Crystal  Case  Functional  Remark  Energy released on binding 4 free H atoms, E_F = E_CBM of Si [eV]
Si vacancy decorated with 4 H atoms near the interface of Si4O5N2 on Si(001)  3.4 Å from interface 1 on the Si side  r²SCAN  one site in one model; a nearby site is lower; a lower state of another sort isn't counted; not checked against measurements  12.50